DFT-r2SCAN gives volume diffusion of Sb in fcc Rh (remark: this method missed its lab check) an energy of substitutional Sb above the most favourable Sb configuration there of 0.00 eV and an energy of the Sb–vacancy complex on Rh sites above the most stable Sb configuration there of 1.39 eV.